Computed values

GGA-PBEsol gives K substituting for Cs in CsZn4P3 [P4/mmm] (1 in 4) an energy of substitution of 0.24 eV.
HSE06 gives ScCo2BSi [I4mm] a calculated E_gap of 0.00 eV.
LDA predicts that the (001) surface of CdO [Fm-3m] (11.8 Å film) has an electronic DOS in a window of about ±0.2 eV centered on the Fermi energy of 0.201 states/eV per atom.
r²SCAN predicts that HgAl2Ga2Sb4Te [Pm] has a hole eff. mass (directional harmonic avg.) of 0.123 m_0 and an energy of mixing ΔE_mix (reference states: HgGa4Sb4Te and HgAl4Sb4Te, both in space group R3m) of 2.539 meV per atom.
r²SCAN gives NbRhCuIn [F-43m] a formation energy of -0.27 eV/atom.
r²SCAN+rVV10 predicts that Ni3CuTi12 [I4/mmm] has an electronic DOS in a window of about ±0.4 eV centered on the Fermi energy of 1.116 states/eV per atom and an energy of mixing ΔE_mix (reference states: Ti3Cu and Ti3Ni, both in space group P4/mmm) of 8.449 meV per atom.
PET-OMat-S (machine-learned potential) predicts that PdLa3 [Cmcm] has a formation energy of -0.42 eV/atom.
GGA-PBEsol gives a cadmium atom occupying a zinc lattice site (Cd_Zn) in Zn4Pt4La3 [C2/m] (on 1 of 12 sublattice sites) an energy of substitution of 0.36 eV.
r²SCAN predicts that a neutral Nb vacancy (next to 8 Ge and 2 Si) in Ti2Nb2Ge7Si [C2] (24-atom cell) has an average outward movement of the atoms coordinating the defect site of -0.048 Å and a max. displacement of host atoms of 0.182 Å.
WC predicts that NiHf2C [Cmcm] has a calculated E_gap of 0.00 eV.
HSE06 predicts that a (010) thin film of Ni3Pt3Co (thickness t ≈ 7 Å (ordered-cell indices), Pd substitution at the outermost Pt sites) has an electronic DOS in a window of about ±0.2 eV centered on the Fermi energy of 0.318 states/eV per atom, a spin polarization around the Fermi energy of -12.98 % and a largest single-site spin moment (m_max) of 2.400 μB.
r²SCAN gives Mn4V5Ti [P4/mmm] a formation energy of -0.11 eV/atom.